crystal; symmetry; system; functional; remark; result
CoPtPdNi; I-4m2; (100) surface, 5.6 Å film; SOGGA; -; "average DOS within approximately ±0.2 eV of the Fermi level 1.442 states/eV per atom; maximum local spin moment 2.095 Bohr magnetons"
Ti2PSb; P63/mmc; Ge substituting for Sb, 1 in 8; r²SCAN+SOC; -; substitution energy 0.48 eV
Heusler MgNi₂Sb; -; (110) surface plane, d_slab = 6.5 Å; r²SCAN+rVV10; -; surface energy γ 1.11 J m⁻²
monoclinic yttrium disulfide (YS₂); #14; -; r²SCAN; -; volume per atom 20.2 A^3/atom
trigonal Ag1 Al5; #164; Si-for-Al substitution (site 1 of 3), 1 of 20 replaced; HSE06; -; substitution energy 0.63 eV
hexagonal Ca1 Ge3 V1; #194; (101̄0) surface plane, d_slab = 15.9 Å; LDA; -; average DOS within approximately ±0.2 eV of the Fermi level 0.384 states/eV per atom
rhombohedral As2 Ir1 La1; #166; (112̄0) surface plane, d_slab = 10.2 Å; GAM; -; work function 3.53 eV
Si4CGe3; P3m1; (11-20) surface, 9.2 Å film; vdW-DF2; -; calculated energy band gap 0.38 eV
monoclinic Ge3 Mg2 O8; #12; -; MACE-MPA-0+D3(BJ) (machine-learned potential); -; "arithmetic mean of the Voigt and Reuss shear moduli 53.15 GPa; Young's modulus E in the Hill approximation 141.8 GPa; νH 0.334; polycrystalline P-wave velocity 6.663 km/s; transverse elastic wave velocity in the polycrystal 3.328 km/s; θD from the mean sound velocity 507.6 K"
triclinic In4 Sc4 Y5; #2; Ti-for-Sc substitution, 1 of 8 replaced; PBEsol; -; substitution energy 0.55 eV
orthorhombic Hf2 Ir1 O8 W1; #65; neutral O monovacancy (next to 2 Hf and 1 Ir), 24-atom supercell; r²SCAN; -; "average outward movement of the atoms coordinating the defect site -0.324 Å; maximum host-atom displacement 0.573 Å"
tetragonal Hf5 Te4; #87; In-for-Hf substitution (13-fold site), 1 of 15 replaced; r²SCAN; -; average DOS within approximately ±0.4 eV of the Fermi level 0.519 states/eV per atom
monoclinic Hf3 S2 Se3 Te1; #8; neutral Te antisite on the Se site (site 1 of 3), 27-atom supercell, referenced to the pure elements; HSE06+D3(BJ); doubtful: it includes the strain energy of another functional's geometry; formation energy E_f 0.80 eV
PdAu2Sn4; C2/m; (110) surface, 11.7 Å film; MACE-MPA-0 (machine-learned potential); -; surface energy γ 0.56 J m⁻²
RhCo5Ni; R3m; (11-20) surface, 6.3 Å film; N12; -; net magnetization 1.37 Bohr magnetons per atom
Ag2Cr2SiS6; C2/m; -; MS1; "not the ground state; doubtful: it includes the strain energy of another functional's geometry"; E_form -0.62 eV per atom
Sn; P63/mmc; -; PBEsol+D3; -; average DOS within approximately ±0.2 eV of the Fermi level 0.046 states/eV per atom
tetragonal N1 O2 Sr1 Ta1; #108; C-for-N substitution, 1 of 8 replaced; r²SCAN-L; -; "total spin moment per cell 1 Bohr magnetons; maximum local spin moment 0.318 Bohr magnetons"
monoclinic Al1 Ge1 P1 Sr2; #11; Sb-for-Ge substitution, 1 of 8 replaced; PBEsol; -; calculated ε(lowest unoccupied) − ε(highest occupied) 0.000 eV
orthorhombic Mg3 O8 Sn5; #35; -; LDA; -; reciprocal of the direction-averaged inverse hole effective mass 0.605 m_e
triclinic copper(II) tantalate (CuTa₂O₆); #2; (100) surface plane, d_slab = 7.3 Å; HSEsol; not the ground state; maximum local spin moment 0.761 Bohr magnetons
Sr3Zn6Ga3PbGe2; Fmm2; -; LDA; doubtful: it includes the strain energy of another functional's geometry; E_form -0.37 eV per atom
triclinic C3 Mo1 Ti2 W1; #1; Nb-for-Mo substitution, 1 of 4 replaced; MS0; -; average DOS within approximately ±0.4 eV of the Fermi level 0.352 states/eV per atom
hexagonal B2 Ba1 Rh3; #191; Fe-for-Rh substitution, 1 of 18 replaced; r²SCAN; -; "cell length a 5.727 Å; lattice constant c 2.952 Å; mean dopant-site bond length (CN = 4) 2.110 Å; ΔV_atom/V_atom -0.853 %"